DFT results

A neutral vacant O site in MnBi2O6 (No. 163) (at the O-rich extreme) was studied in r2SCAN+U, where its defect formation enthalpy ΔH_f equals 1.77 eV.